Computed values

1. NaLiSe [Pnma]: r2SCAN electron effective mass 0.27 m_e